HSE12 run on CaPd₂In₇ (I4/mmm) finished: calculated band gap = 0.00 eV
MS1 run on (100) CdHg₂S₃ surface (Cmc2₁), 6.2 Å slab finished: calculated band gap = 2.16 eV
HISS run on CdHg4SSe4 (I-4m2), (100) surface, 6.4 Å film finished: calculated band gap = 1.84 eV
HSE06 run on BaSr₃Zn₈Al₂Sn₆ (Fmm2) finished: calculated band gap = 0.00 eV
HSE06 run on (101̄0) Mn₃Rh₂Pt surface (P3̄m1), 7.4 Å slab finished: calculated band gap = 0.00 eV
LDA run on GeSiS₃ (P2₁/c), two-dimensional structure, number of layers: 2 finished: calculated band gap = 2.14 eV
PBEsol+DMFT run on GdVO₄, film, in (100) orientation,, ≈7 Å thick, O → S substitution at the outermost O sites (remark: 4f levels left out) finished: calculated band gap = 1.70 eV
r2SCAN run on (001) In₂O₃ surface (C2/m), 13.2 Å slab finished: calculated band gap = 1.34 eV [experimental value: bulk In2O3 (Ia-3): band gap = 2.6 eV (298 K, indirect)]
HSE06 run on Ta₆Nb (C2/m) finished: calculated band gap = 0.00 eV
PBEsol run on (101) CuAl₂Se₄ surface (I4̄2m), 19.1 Å slab finished: calculated band gap = 0.00 eV
MS-PBEl run on Sc₆Sn₂O, film, in (0001) orientation,, film thickness ~10 Å, plane indexed on the ordered lattice, Y replacing the outermost Sc atoms finished: calculated band gap = 0.00 eV
r2SCAN run on (101̄0) Sr₂PtIn₆ surface (P3̄m1), 11.2 Å slab finished: calculated band gap = 0.00 eV